- BiCuSr in P6_3/mmc, element: Cu: DFT (r2SCAN) mean screening shift of Cu 2p3/2 0.69 eV